Calculated properties

hexagonal Ti₃Co₂Au₃ [P6̄2m], sheared by +2.25% between the [112̄0] and [0001] axes by DFT-r2SCAN → average nearest-neighbour interatomic distance 2.564 Å, shortest Ti–neighbor distance in the first coordination shell 2.497 Å, largest Ti–ligand distance in the first coordination shell 2.952 Å
tetragonal BaAgPO₄ [I4̄] by SevenNet-0 (machine-learned potential) (remark: without LO-TO splitting) → highest-frequency Γ mode without LO–TO splitting 924 cm⁻¹